Computed values

formula; space group; case; functional; shortest O-Os distance [Å]; distance of O from the nearest ideal Os site (a vacated one) [Å]
hexagonal Os; #194; O at a vacancy trap site, O adjacent to 3 Os; DFT-r2SCAN; 2.00; 1.01